DFT results

MoTi2Te2S4 [R-3m] by r²SCAN+rVV10 => atomic volume 21.4 Å³/atom